First-principles data

Q: What does DFT-r2SCAN give for Hf3RuRh2 [P4/mmm] (at 12 GPa)?
A: The electronic DOS in a window of about ±0.2 eV centered on the Fermi energy is 0.645 states/eV per atom.

Q: What does DFT-PBEsol give for Au5In [P4/mmm]?
A: The lowest optical-branch frequency at the BZ center (negative for an imaginary mode) is 40.46 cm^-1.